(11-20)-oriented BrCo2P surface (P-6m2), 4.8 Å film
functional: DFT (PBEsol)
nearest-neighbor distance averaged over all atoms: 2.188 Å
separation of the film's two opposite outermost atomic planes: 4.891 Å
shortest interatomic contact: 2.132 Å

ordered WS1.75Se0.25 (Pm), substitutional P on the S site (P_S) (site 2 of 7), 7.14% P
functional: PBE+D3(BJ)
cell length a: 5.507 Å
b: 3.181 Å
unit-cell parameter c: 12.03 Å
average distance from the impurity site to the 3 nearest atoms: 2.419 Å
per-atom volume change ΔV/V0: -0.915 %

Al5SbP2As2 (P1)
functional: BLYP+D3(BJ)
remark: doubtful: it includes the strain energy of another functional's geometry
mixing energy relative to Al5P3As2 and Al5Sb3As2 in the Imm2 structure: 13.88 meV/atom

Mn3Mo3Pt2 (P-6m2)
functional: DFT (PBE)
density of states within about 0.4 eV of the Fermi energy: 0.892 states/eV per atom

SiGe (Pnma)
functional: DFT (PBE)
heat of formation: 0.03 eV per atom

GeMoSi (I4mm), neutral Ge-on-Mo antisite (Ge_Mo), 27-atom cell
functional: DFT-LDA
avg. 1NN radial relaxation around the defect (+ outward, − inward): 0.063 Å
largest host-atom relaxation distance: 0.075 Å

Mg4O7Zn3 (R3m)
functional: DFT-LDA
remark: doubtful: it includes the strain energy of another functional's geometry
heat of formation: -2.27 eV per atom

(010)-oriented TaW surface (Imma), 6.8 Å film
functional: DFT-LDA
density of states within about 0.2 eV of the Fermi energy: 0.984 states/eV per atom

(10-10)-oriented wurtzite AsGa surface, 6.9 Å film
functional: PBE0@PBE
theoretical Eg (direct): 2.433 eV
observed: bulk AsGa (F-43m): band gap = 1.42 eV (300 K, bulk)

SeTeZr (P-3m1)
functional: PBE+D3(BJ)
average volume per atom: 26.3 A^3/atom

CN5Ti6 (P2/m), substitutional vanadium on the Ti site (site 1 of 4), 16.7% V
functional: DFT (r2SCAN)
density of states within about 0.4 eV of the Fermi energy: 0.413 states/eV per atom

HfSiO4 (F-43m)
functional: DFT (PBEsol)
cell length a: 8.216 Å
ρ: 3.240 g/cm^3
nearest-neighbor distance averaged over all atoms: 1.677 Å
shortest interatomic contact: 1.627 Å
observed: HfSiO4 (tetragonal, I41/amd): density = 7 g/cm³ (298 K)

ordered Ga0.25Al0.75As (P1), substitutional Mg on the Ga site (Mg_Ga), 1 in 4
functional: MACE-MPA-0 (machine-learned potential)
ΔE_sub: 0.15 eV

(010)-oriented RuSi2Zr surface (Pmc21), 7.1 Å film
functional: DFT (r2SCAN)
density of states within about 0.2 eV of the Fermi energy: 0.696 states/eV per atom

ordered In0.5Ga0.5S (R3m), isolated sheet, 2 layers
functional: SCAN
hole eff. mass (directional harmonic avg.): 3.879 m_0

Ga2InPSb2 (P3m1)
functional: DFT (PBE)
cell length a: 4.329 Å
unit-cell parameter c: 10.70 Å

BiNbO6Sn2 (R3)
functional: HSE06@PBE
theoretical energy gap: 2.80 eV

B6Mo5 (Cmmm)
functional: WC
density of states within about 0.4 eV of the Fermi energy: 0.406 states/eV per atom

InGaP2 (R3m), Hg substituting for In (site 1 of 2), 1 in 8
functional: DFT-LDA
remark: doubtful
total magnetic moment per cell: 0.000 μ_B
maximum spin magnetic moment on a single atom: 0.000 μ_B

(110)-oriented ordered Ta0.25Nb0.75 surface (Fm-3m), 4.6 Å film
functional: DFT (PBEsol)
nearest-neighbor distance averaged over all atoms: 2.681 Å
separation of the film's two opposite outermost atomic planes: 2.160 Å
shortest interatomic contact: 2.681 Å

AsGa2In2P3 (Pm)
functional: PBE+D3
average volume per atom: 23.9 A^3/atom

AlCu2GaO4 (Pnnm)
functional: DFT (PBEsol)
lowest zone-centre optic mode frequency (negative when imaginary): 61.86 cm⁻¹
average electronic part of the relative permittivity: 5.773
isotropically averaged refractive index n(λ → ∞): 2.403

(10-10)-oriented HfN surface (P63/mmc), 10.8 Å film
functional: DFT (PBEsol)
nearest-neighbor distance averaged over all atoms: 2.207 Å
separation of the film's two opposite outermost atomic planes: 9.484 Å
shortest interatomic contact: 2.162 Å

2H-CGe
functional: DFT (PBEsol)
Γ-point frequency of the computational cell's topmost phonon branch: 754.2 cm⁻¹